Simulation summary

We ran PBEsol on r2SCAN+rVV10 geometries on a free-standing (101) film of 6 cation layers cut from tetragonal (P42/nmc) ZrO2 (indexed on a 3.6 × 3.6 × 5.2 Å cell, bare, doped with 1 Y for Zr and 1 interstitial H per 45 Å² cell, dopants in the second cation layer) (remark: not checked against measurements) and found that its Y solution energy with bixbyite Y2O3 and H2O as sources and monoclinic ZrO2 as sink is -0.218 eV per Y and its E_vac offset change vs. undoped film (dopant-side face − far face) is 0.28 eV.